Calculated properties

Formula, Case, Functional, Gallium–phosphorus separation along the bond to the leaving group [Å], Imaginary frequency magnitude [1/cm]
the third transition state in the aqueous cleavage of the Ga-P bond of Ga(OH)2(H2O)-PH2 (a cluster model of GaP) by HF, "no further explicit waters, etchant at 1 mol/L, a path on which the metal first binds the new group; at this point: Ga-P breaks", B3LYP-D4/C-PCM, 2.638, 52